compound	space group	theory	theoretical band gap [eV]
KMgAs	P4/nmm	GW (G0W0 from HSE06)	2.41
LiScRhP	F-43m	PBEsol	0.92